Calculated properties

Ga dangling bond with three N back-bonds where Si replaces the Ga, near the SiO2/Al0.25Ga0.75N interface on the polar faces, Al0.25Ga0.75N side of interface 1 with SiO2 (Al0.25Ga0.75N(0001), metal polarity), distance 0.5 Å by hybrid DFT (HSE06) (remark: one site in one model; a nearby site is lower; a lower state of another sort isn't counted; this method missed its lab check) -> transition level above valence band of Al0.25Ga0.75N (+2/+1) 2.03 eV
an N vacancy near the interface of Al2O3 on Al0.25Ga0.75N(0001), 4.0 Å into the Al0.25Ga0.75N from interface 1, the Ga face, (0001), of Al0.25Ga0.75N against Al2O3 by hybrid DFT (HSE06) (remark: one site in one model; a metastable level; this method missed its lab check) -> transition level above valence band of Al0.25Ga0.75N (+3/+2) 0.62 eV, transition level above valence band of Al0.25Ga0.75N (+2/+1) 0.60 eV
Ga dangling bond with three N back-bonds and added OH near the Si3N4 interface on the polar faces of Al0.25Ga0.75N, Al0.25Ga0.75N side of interface 1 with Si3N4 (Al0.25Ga0.75N(0001), metal polarity), distance 0.6 Å by hybrid DFT (HSE06) (remark: one site in one model; a metastable level; a lower structure may be missing; the passivant also bonds to other atoms; the carrier is trapped on other atoms nearby; its depth differs with its charge; this method missed its lab check) -> transition level above valence band of Al0.25Ga0.75N (+2/+1) 1.06 eV